When a perovskite (SrTiO3)_4 cell with Y occupying 1 and Ta occupying 1 of the Ti positions (most stable configuration found, fully relaxed, P1 symmetry, pseudocubic a ≤ b ≤ c) is calculated with DFT-PBEsol (remark: the same calculation in PBEsol on the r2SCAN+rVV10 structure missed its lab check), the ε_∞ along a is 5.03, the electronic dielectric constant ε_∞ along b is 4.89 and the c-axis electronic dielectric constant is 4.91. We ran DFT (LDA) on (Sc, F) co-doped rutile TiO2 with 1 Sc replacing Ti and 1 F replacing O in 8 formula units (lowest-energy atomic arrangement found, Imm2 after optimization at zero stress, referred to ideal rutile axes a ≤ b) (remark: the same calculation in PBEsol on the r2SCAN+rVV10 structure missed its lab check) and found that its ε_∞ along a is 6.63, its electronic dielectric constant ε_∞ along b is 6.63 and its c-axis electronic dielectric constant is 7.62. When rutile GeO2 (stress-free, space group P42/mnm, the ideal rutile cell's axes a ≤ b) is calculated with DFT-PBEsol (remark: the same calculation in PBEsol on the r2SCAN+rVV10 structure missed its lab check), the ε_∞ along a is 4.30, the electronic dielectric constant ε_∞ along b is 4.30 and the c-axis electronic dielectric constant is 4.61. We ran DFT (LDA) on anatase TiO2 with 1 Be for Ti and 2 Ta for Ti in 16 formula units (lowest arrangement found, stress-free, space group P1, the ideal anatase cell's axes a ≤ b) (remark: the same calculation in PBEsol on the r2SCAN+rVV10 structure missed its lab check) and found that its ε_∞ along a is 6.42, its electronic dielectric constant ε_∞ along b is 6.48 and its c-axis electronic dielectric constant is 5.91. We ran PBEsol on r2SCAN+rVV10 geometries on an anatase TiO2 supercell of 8 formula units with 4 O replaced by F and 1 Ti vacancy (most stable of the configurations tested, unstressed, P2 space group, axes in the ideal anatase setting with a ≤ b) (remark: this method missed its lab check) and found that its ε_∞ along a is 5.45, its electronic dielectric constant ε_∞ along b is 5.45 and its c-axis electronic dielectric constant is 5.16. When TiO2 anatase ((100) film at -3% biaxial strain, space group Imma, the ideal anatase cell's axes) is calculated with PBEsol on r2SCAN+rVV10 geometries (remark: this method missed its lab check; its symmetry isn't settled), the ε_∞ along a is 6.56, the electronic dielectric constant ε_∞ along b is 7.12 and the c-axis electronic dielectric constant is 6.14. We ran DFT (LDA) on a (001) superlattice of rutile TiO2 and ZrO2 (2 and 1 cation planes in turn, stress-free, space group Cmcm, the ideal rutile cell's axes a ≤ b) (remark: the same calculation in PBEsol on the r2SCAN+rVV10 structure missed its lab check; the rutile cell can't hold a distortion that may lower it) and found that its ε_∞ along a is 6.56, its electronic dielectric constant ε_∞ along b is 6.56 and its c-axis electronic dielectric constant is 7.46. We ran PBEsol on r2SCAN+rVV10 geometries on an anatase TiO2 supercell of 8 formula units with 2 Ti replaced by Al and 1 O vacancy (lowest-energy configuration found, relaxed to zero stress, space group P-1, parent anatase axes with a ≤ b) (remark: this method missed its lab check; the anatase cell is partly reconstructed; a lower form of the anatase cell exists) and found that its ε_∞ along a is 5.53, its electronic dielectric constant ε_∞ along b is 5.55 and its c-axis electronic dielectric constant is 5.57. When a perovskite SrTiO3/CaHfO3 (110) superlattice (1 and 1 cation planes in turn, stress-free, space group Ccc2, pseudocubic axes a ≤ b) is calculated with PBEsol on r2SCAN+rVV10 geometries (remark: this method missed its lab check), the ε_∞ along a is 5.00, the electronic dielectric constant ε_∞ along b is 5.00 and the c-axis electronic dielectric constant is 4.74. When perovskite (CaTiO3)_8 containing 1 Ti-site Al and 1 O-site F (most stable configuration found, fully relaxed, P1 symmetry, pseudocubic a ≤ b ≤ c) is calculated with DFT-PBEsol (remark: the same calculation in PBEsol on the r2SCAN+rVV10 structure missed its lab check), the ε_∞ along a is 5.75, the electronic dielectric constant ε_∞ along b is 5.79 and the c-axis electronic dielectric constant is 5.64. When anatase TiO2 with 1 Be for Ti and 1 O vacancy in 12 formula units (lowest arrangement found, stress-free, space group Cm, the ideal anatase cell's axes a ≤ b) is calculated with PBEsol on r2SCAN+rVV10 geometries (remark: this method missed its lab check), the ε_∞ along a is 6.15, the electronic dielectric constant ε_∞ along b is 5.94 and the c-axis electronic dielectric constant is 5.74. When rutile TiO2 with 2 Al_Ti and 1 V_O per 16-f.u. cell (lowest arrangement found, (101) film at 0% biaxial strain, space group Fmm2, the ideal rutile cell's axes) is calculated with PBEsol on r2SCAN+rVV10 geometries (remark: this method missed its lab check; functionals give different space groups; for one orientation of the dopants), the ε_∞ along a is 6.22, the electronic dielectric constant ε_∞ along b is 6.22 and the c-axis electronic dielectric constant is 7.68. We ran PBEsol on r2SCAN+rVV10 geometries on rutile TiO2 with 1 Hf for Ti in 8 formula units ((001) film at 0% biaxial strain, space group C2/m, the ideal rutile cell's axes a ≤ b) (remark: this method missed its lab check) and found that its ε_∞ along a is 6.80, its electronic dielectric constant ε_∞ along b is 6.80 and its c-axis electronic dielectric constant is 8.11. When rutile-structured TiO2 ((101) film strained 50% of the way to the lattice of SnO2, space group P1, the ideal rutile cell's axes) is calculated with PBEsol on r2SCAN+rVV10 geometries (remark: this method missed its lab check; its symmetry isn't settled), the ε_∞ along a is 6.93, the electronic dielectric constant ε_∞ along b is 6.94 and the c-axis electronic dielectric constant is 8.68. When rutile TiO2 with 2 Al_Ti and 1 V_O per 8-f.u. cell (most stable configuration found, (110)-oriented film coherently strained on SnO2, P1 symmetry, ideal rutile axes with a ≤ b) is calculated with DFT-PBEsol (remark: the same calculation in PBEsol on the r2SCAN+rVV10 structure missed its lab check), the ε_∞ along a is 5.11, the electronic dielectric constant ε_∞ along b is 5.37 and the c-axis electronic dielectric constant is 5.78. When (In, F) co-doped rutile TiO2 with 2 In replacing Ti and 2 F replacing O in 8 formula units (lowest arrangement found, stress-free, space group Amm2, the ideal rutile cell's axes a ≤ b) is calculated with DFT (LDA) (remark: the same calculation in PBEsol on the r2SCAN+rVV10 structure missed its lab check), the ε_∞ along a is 5.93, the electronic dielectric constant ε_∞ along b is 5.93 and the c-axis electronic dielectric constant is 6.29. We ran DFT (LDA) on a perovskite (SrTiO3)_4 cell with Zn occupying 1 and Ta occupying 2 of the Ti positions (lowest-energy configuration found, zero stress, space group P-1, pseudocubic axes with a ≤ b ≤ c) (remark: the same calculation in PBEsol on the r2SCAN+rVV10 structure missed its lab check) and found that its ε_∞ along a is 5.18, its electronic dielectric constant ε_∞ along b is 5.17 and its c-axis electronic dielectric constant is 5.19. We ran DFT (LDA) on perovskite SrTiO3 with 3 Y for Sr and 3 Al for Ti in 8 formula units (one quasi-random cell, stress-free, space group P1, pseudocubic axes a ≤ b ≤ c) (remark: the same calculation in PBEsol on the r2SCAN+rVV10 structure missed its lab check) and found that its ε_∞ along a is 5.40, its electronic dielectric constant ε_∞ along b is 5.42 and its c-axis electronic dielectric constant is 5.33. We ran PBEsol on r2SCAN+rVV10 geometries on (Nd, F) co-doped rutile TiO2 with 1 Nd replacing Ti and 1 F replacing O in 8 formula units (stress-free P1 cell, most stable atomic arrangement found, axes from the ideal rutile unit cell (a ≤ b)) (remark: this method missed its lab check; the rutile cell is partly reconstructed) and found that its ε_∞ along a is 5.56, its electronic dielectric constant ε_∞ along b is 5.53 and its c-axis electronic dielectric constant is 6.35. When the perovskite polymorph of BaTiO3 ((001) film, +2% biaxial epitaxial strain, Amm2, a_pc ≤ b_pc) is calculated with PBEsol on r2SCAN+rVV10 geometries (remark: this method missed its lab check), the ε_∞ along a is 5.51, the electronic dielectric constant ε_∞ along b is 5.51 and the c-axis electronic dielectric constant is 6.13. When a (001) superlattice of rutile TiO2 and ZrO2 (5 and 1 cation planes in turn, stress-free, space group Cmcm, the ideal rutile cell's axes a ≤ b) is calculated with DFT-PBEsol (remark: the same calculation in PBEsol on the r2SCAN+rVV10 structure missed its lab check; the rutile cell can't hold a distortion that may lower it), the ε_∞ along a is 6.62, the electronic dielectric constant ε_∞ along b is 6.62 and the c-axis electronic dielectric constant is 7.88. When Ruddlesden-Popper Sr4Ti3O10 ((001) film at +1% biaxial strain, space group Cmce, the ideal Ruddlesden-Popper cell's axes a ≤ b) is calculated with DFT (LDA) (remark: the same calculation in PBEsol on the r2SCAN+rVV10 structure missed its lab check; one mode may be slightly unstable), the ε_∞ along a is 5.74, the electronic dielectric constant ε_∞ along b is 5.74 and the c-axis electronic dielectric constant is 5.55. When perovskite-type SrTiO3 in which zirconium replaces 1 of the titanium atoms in 4 formula units (P1 phase under (111) epitaxial strain of +2%, referred to pseudocubic axes a ≤ b ≤ c) is calculated with DFT (LDA) (remark: the same calculation in PBEsol on the r2SCAN+rVV10 structure missed its lab check; for one orientation of the dopants), the ε_∞ along a is 5.61, the electronic dielectric constant ε_∞ along b is 5.64 and the c-axis electronic dielectric constant is 5.50. We ran PBEsol on r2SCAN+rVV10 geometries on perovskite (BaTiO3)_8 containing 1 Ti-site Y and 1 O-site F (most stable configuration found, fully relaxed, P1 symmetry, pseudocubic a ≤ b ≤ c) (remark: this method missed its lab check) and found that its ε_∞ along a is 5.40, its electronic dielectric constant ε_∞ along b is 5.33 and its c-axis electronic dielectric constant is 5.21. We ran PBEsol on r2SCAN+rVV10 geometries on a (111) superlattice of rock-salt MgO and BeO (2 and 1 cation planes in turn, stress-free, space group Pc, pseudocubic axes a ≤ b ≤ c) (remark: this method missed its lab check; the rock-salt cell is probably only metastable; the rock-salt cell is far from its ideal form; functionals give different space groups) and found that its ε_∞ along a is 3.12, its electronic dielectric constant ε_∞ along b is 3.12 and its c-axis electronic dielectric constant is 3.14. When strontium-doped TiO2 anatase (2 Sr in place of titanium and 2 vacant oxygen sites in 8 formula units) (lowest-energy configuration found, relaxed to zero stress, space group P-1, parent anatase axes with a ≤ b) is calculated with PBEsol on r2SCAN+rVV10 geometries (remark: this method missed its lab check; the anatase cell is probably only metastable; the anatase cell is partly reconstructed), the ε_∞ along a is 4.56, the electronic dielectric constant ε_∞ along b is 4.21 and the c-axis electronic dielectric constant is 4.67. When Ruddlesden-Popper Sr4Ti3O10 with 2 Al for Ti and 1 O vacancy in 2 formula units (lowest arrangement found, stress-free, space group Amm2, the ideal Ruddlesden-Popper cell's axes a ≤ b) is calculated with DFT (LDA) (remark: the same calculation in PBEsol on the r2SCAN+rVV10 structure missed its lab check; its symmetry isn't settled), the ε_∞ along a is 4.93, the electronic dielectric constant ε_∞ along b is 4.93 and the c-axis electronic dielectric constant is 4.87. We ran DFT-PBEsol on TiO2:Zr (rutile, 1 Zr_Ti in 8 f.u.) (stress-free, space group C2/m, the ideal rutile cell's axes a ≤ b) (remark: the same calculation in PBEsol on the r2SCAN+rVV10 structure missed its lab check) and found that its ε_∞ along a is 6.72, its electronic dielectric constant ε_∞ along b is 6.72 and its c-axis electronic dielectric constant is 8.09. We ran DFT-PBEsol on rutile TiO2 with 2 Gd_Ti and 1 V_O per 16-f.u. cell (stress-free P1 cell, most stable atomic arrangement found, axes from the ideal rutile unit cell (a ≤ b)) (remark: the same calculation in PBEsol on the r2SCAN+rVV10 structure missed its lab check; the rutile cell is partly reconstructed; the rutile cell can't hold a distortion that may lower it) and found that its ε_∞ along a is 6.20, its electronic dielectric constant ε_∞ along b is 6.10 and its c-axis electronic dielectric constant is 7.03. When anatase TiO2 with 4 Zr for Ti in 8 formula units (one quasi-random cell, stress-free, space group P21, the ideal anatase cell's axes a ≤ b) is calculated with DFT (LDA) (remark: the same calculation in PBEsol on the r2SCAN+rVV10 structure missed its lab check), the ε_∞ along a is 5.63, the electronic dielectric constant ε_∞ along b is 5.63 and the c-axis electronic dielectric constant is 5.15. We ran DFT-PBEsol on TiO2:Si (rutile, 1 Si_Ti in 8 f.u.) ((110) film biaxially strained by -2%, space group C2/m, indexed on the ideal rutile cell with a ≤ b) (remark: the same calculation in PBEsol on the r2SCAN+rVV10 structure missed its lab check; for one orientation of the dopants) and found that its ε_∞ along a is 6.29, its electronic dielectric constant ε_∞ along b is 6.29 and its c-axis electronic dielectric constant is 7.64. We ran DFT (LDA) on anatase TiO2 with 1 Zn for Ti and 2 F for O in 8 formula units (lowest arrangement found, stress-free, space group P-42m, the ideal anatase cell's axes a ≤ b) (remark: the same calculation in PBEsol on the r2SCAN+rVV10 structure missed its lab check) and found that its ε_∞ along a is 5.93, its electronic dielectric constant ε_∞ along b is 5.93 and its c-axis electronic dielectric constant is 5.86.